rev-vdW-DF2 run on PbSiCSn (R3m), under 1.5 GPa pressure finished: volume = 20.4 Å³ per atom
PET-OMat-S (machine-learned potential) run on TaSiC2 (P-4m2) finished: bulk modulus = 189 GPa
PET-OMat-S (machine-learned potential) run on Bi2SbTe3 (P-3m1) (remark: doubtful: it relaxed to a cell whose proportions differ from the given one's by over 8%) finished: elastic constant C44 = 34.66 GPa, Poisson's ratio (Hill average) = 0.304, longitudinal speed of sound in a polycrystal = 3.028 km/s, transverse speed of sound in a polycrystal = 1.606 km/s, elastic Debye temperature = 168.3 K
DFT-PBE run on In (R-3m) finished: density of states within about 0.4 eV of the Fermi level = 0.453 states/eV per atom, energy relative to the Pm-3m structure = -79.47 meV/atom
DFT (LDA) run on galena (lead sulfide) (Fm-3m) finished: bulk modulus = 64 GPa [observed: bulk modulus 52.8 GPa]
GLLB-SC run on Cd5HgS6 (P3m1) finished: hole mass (harmonic mean over directions) = 0.418 m_e
DFT-PBEsol run on Li3V3NbO8 (C2/m), (001) in-plane biaxial strain of -1.5% finished: longest distance from O to its first shell of neighbours = 2.116 Å, strain normal to the (001) plane = 0.767 %
DFT-PBE run on Ga4PAs2Sb (Amm2) finished: bulk modulus = 58 GPa
DFT-PBEsol run on CaCu2S2 (I4/mmm) finished: elastic constant C33 = 155.9 GPa, elastic constant C44 = 1.64 GPa, Poisson's ratio (Hill average) = 0.412
DFT (r2SCAN) run on VS2 (vanadium disulfide), 2D slab, biaxially strained in plane by -2.4% (remark: doubtful) finished: work function = 5.45 eV
revTPSS run on In2SbBr (P-6m2), under 1.5 GPa pressure finished: calculated band gap = 0.00 eV
DFT (r2SCAN) run on ε-iron monosilicide (P213), +2% biaxial (111) strain at constant perpendicular cell length finished: mean distance to the nearest neighbour = 2.280 Å, shortest distance from Fe to its first shell of neighbours = 2.259 Å, longest distance from Fe to its first shell of neighbours = 2.755 Å